We ran r2SCAN on AcLaO2Te (I4mm, no. 107) and found that its La RMS displacement per axis at 298 K is 0.079 Å, its Ac RMS displacement per axis at 298 K is 0.077 Å, its O RMS displacement per axis at 298 K is 0.088 Å and its Te RMS displacement per axis at 298 K is 0.102 Å.

When pyrochlore Nd2O7Tc2 is calculated with r2SCAN, the Nd RMS displacement per axis at 298 K is 0.080 Å, the Tc RMS displacement per axis at 298 K is 0.054 Å and the O RMS displacement per axis at 298 K is 0.075 Å.

When AlFO3Sr2 (P4/nmm, no. 129) is calculated with r2SCAN, the Sr RMS displacement per axis at 298 K is 0.071 Å, the Al RMS displacement per axis at 298 K is 0.063 Å, the O RMS displacement per axis at 298 K is 0.076 Å and the F RMS displacement per axis at 298 K is 0.115 Å.

When AgCuSe4SnZn (I-4, no. 82) is calculated with r2SCAN+rVV10, the Ag RMS displacement per axis at 298 K is 0.169 Å, the Cu RMS displacement per axis at 298 K is 0.146 Å, the Zn RMS displacement per axis at 298 K is 0.127 Å, the Sn RMS displacement per axis at 298 K is 0.107 Å and the Se RMS displacement per axis at 298 K is 0.116 Å.

We ran r2SCAN on GePtS (Pca21, no. 29) and found that its Pt RMS displacement per axis at 298 K is 0.056 Å, its Ge RMS displacement per axis at 298 K is 0.062 Å and its S RMS displacement per axis at 298 K is 0.063 Å.

We ran r2SCAN+U on HTB-FeF3 (Cmcm) and found that its Fe RMS displacement per axis at 298 K is 0.081 Å and its F RMS displacement per axis at 298 K is 0.119 Å.

When LaPPd (P63/mmc, no. 194) is calculated with r2SCAN, the La RMS displacement per axis at 298 K is 0.082 Å, the Pd RMS displacement per axis at 298 K is 0.090 Å and the P RMS displacement per axis at 298 K is 0.090 Å.

We ran r2SCAN+U on orthorhombic CrO3Tb and found that its Tb RMS displacement per axis at 298 K is 0.062 Å, its Cr RMS displacement per axis at 298 K is 0.052 Å and its O RMS displacement per axis at 298 K is 0.070 Å.

We ran r2SCAN on CrP4 (C2/c) and found that its Cr RMS displacement per axis at 298 K is 0.063 Å and its P RMS displacement per axis at 298 K is 0.066 Å.

When ClOYb (R-3m, no. 166) is calculated with r2SCAN+rVV10, the Yb RMS displacement per axis at 298 K is 0.074 Å, the O RMS displacement per axis at 298 K is 0.081 Å and the Cl RMS displacement per axis at 298 K is 0.095 Å.

We ran r2SCAN+rVV10 on ordered MgTe0.5Se0.5 (R3m, no. 160) and found that its Mg RMS displacement per axis at 298 K is 0.134 Å, its Te RMS displacement per axis at 298 K is 0.127 Å and its Se RMS displacement per axis at 298 K is 0.121 Å.

We ran r2SCAN on F7GeY (P21/c, no. 14) and found that its Y RMS displacement per axis at 298 K is 0.071 Å, its Ge RMS displacement per axis at 298 K is 0.069 Å and its F RMS displacement per axis at 298 K is 0.107 Å.

We ran r2SCAN on GaIrO6Y (P-31c, no. 163) and found that its Y RMS displacement per axis at 298 K is 0.073 Å, its Ga RMS displacement per axis at 298 K is 0.070 Å, its Ir RMS displacement per axis at 298 K is 0.057 Å and its O RMS displacement per axis at 298 K is 0.080 Å.

When Ag2PdF5 (C2/c) is calculated with r2SCAN, the Ag RMS displacement per axis at 298 K is 0.133 Å, the Pd RMS displacement per axis at 298 K is 0.100 Å and the F RMS displacement per axis at 298 K is 0.152 Å.

When BaH3N3NaO6P3 (C2/m, no. 12) is calculated with r2SCAN, the Na RMS displacement per axis at 298 K is 0.152 Å, the Ba RMS displacement per axis at 298 K is 0.093 Å, the P RMS displacement per axis at 298 K is 0.093 Å, the O RMS displacement per axis at 298 K is 0.120 Å, the N RMS displacement per axis at 298 K is 0.104 Å and the H RMS displacement per axis at 298 K is 0.177 Å.

We ran r2SCAN on MgO6PdSr3 (R-3c, no. 167) and found that its Sr RMS displacement per axis at 298 K is 0.073 Å, its Mg RMS displacement per axis at 298 K is 0.076 Å, its Pd RMS displacement per axis at 298 K is 0.054 Å and its O RMS displacement per axis at 298 K is 0.081 Å.

When Ca4Ti3O10 (Pbca) is calculated with r2SCAN, the Ca RMS displacement per axis at 298 K is 0.085 Å, the Ti RMS displacement per axis at 298 K is 0.068 Å and the O RMS displacement per axis at 298 K is 0.082 Å.

When BaMgO2 (Cmcm, no. 63) is calculated with r2SCAN, the Ba RMS displacement per axis at 298 K is 0.088 Å, the Mg RMS displacement per axis at 298 K is 0.076 Å and the O RMS displacement per axis at 298 K is 0.096 Å.

When Si3U (Pm-3m, no. 221) is calculated with r2SCAN, the U RMS displacement per axis at 298 K is 0.056 Å and the Si RMS displacement per axis at 298 K is 0.082 Å.

We ran r2SCAN+U on Cl8Li6V (Fm-3m, no. 225) and found that its Li RMS displacement per axis at 298 K is 0.167 Å, its V RMS displacement per axis at 298 K is 0.101 Å and its Cl RMS displacement per axis at 298 K is 0.117 Å.

When MnGa2S4 (P-42m) is calculated with r2SCAN, the Mn RMS displacement per axis at 298 K is 0.109 Å, the Ga RMS displacement per axis at 298 K is 0.099 Å and the S RMS displacement per axis at 298 K is 0.102 Å.

We ran r2SCAN on kotulskite (PdTe) (P63/mmc) and found that its Pd RMS displacement per axis at 298 K is 0.108 Å and its Te RMS displacement per axis at 298 K is 0.099 Å.

When ordered In1.75Ga0.25O3 (C2/c, no. 15) is calculated with r2SCAN, the In RMS displacement per axis at 298 K is 0.064 Å, the Ga RMS displacement per axis at 298 K is 0.067 Å and the O RMS displacement per axis at 298 K is 0.073 Å.

We ran r2SCAN on gamma-Na2BeF4 (Pnma) and found that its Na RMS displacement per axis at 298 K is 0.124 Å, its Be RMS displacement per axis at 298 K is 0.104 Å and its F RMS displacement per axis at 298 K is 0.120 Å.

We ran r2SCAN on Rh2Si2Th (I4/mmm, no. 139) and found that its Th RMS displacement per axis at 298 K is 0.064 Å, its Rh RMS displacement per axis at 298 K is 0.061 Å and its Si RMS displacement per axis at 298 K is 0.066 Å.

We ran r2SCAN on B2HO9P2Rb (P21/c, no. 14) and found that its Rb RMS displacement per axis at 298 K is 0.161 Å, its H RMS displacement per axis at 298 K is 0.155 Å, its B RMS displacement per axis at 298 K is 0.088 Å, its P RMS displacement per axis at 298 K is 0.084 Å and its O RMS displacement per axis at 298 K is 0.107 Å.

We ran r2SCAN on Au2BaF8 (I422, no. 97) and found that its Ba RMS displacement per axis at 298 K is 0.132 Å, its Au RMS displacement per axis at 298 K is 0.134 Å and its F RMS displacement per axis at 298 K is 0.186 Å.

We ran r2SCAN on AgLa2OP2 (C2/m, no. 12) and found that its La RMS displacement per axis at 298 K is 0.082 Å, its Ag RMS displacement per axis at 298 K is 0.105 Å, its P RMS displacement per axis at 298 K is 0.095 Å and its O RMS displacement per axis at 298 K is 0.090 Å.

We ran r2SCAN on chalcopyrite CuInSe2 (I-42d, no. 122) and found that its Cu RMS displacement per axis at 298 K is 0.137 Å, its In RMS displacement per axis at 298 K is 0.111 Å and its Se RMS displacement per axis at 298 K is 0.105 Å.

We ran r2SCAN on Zr3NiO (Cmcm) and found that its Zr RMS displacement per axis at 298 K is 0.068 Å, its Ni RMS displacement per axis at 298 K is 0.093 Å and its O RMS displacement per axis at 298 K is 0.074 Å.

We ran r2SCAN on As2Mn2Sr (I4/mmm, no. 139) and found that its Sr RMS displacement per axis at 298 K is 0.122 Å, its Mn RMS displacement per axis at 298 K is 0.100 Å and its As RMS displacement per axis at 298 K is 0.098 Å.

We ran r2SCAN on TmCuSi (P63/mmc) and found that its Tm RMS displacement per axis at 298 K is 0.078 Å, its Cu RMS displacement per axis at 298 K is 0.094 Å and its Si RMS displacement per axis at 298 K is 0.079 Å.